aqueous [Ta(C3H4O3)(OH)4]⁻, distorted octahedral, singlet, ligand bound by 1 alcohol O and 1 carboxyl O; ligand, in any protonation state: L-lactate by ωB97M-V/SMD//B3LYP-D4 with no outer waters → Ta partial atomic charge (IAO) 1.97 e, intrinsic atomic orbital charge on the L-lactate ligand -1.13 e, mean q_IAO per OH ligand -0.46 e, IAO partial charge of the most positively charged hydrogen atom 0.406 e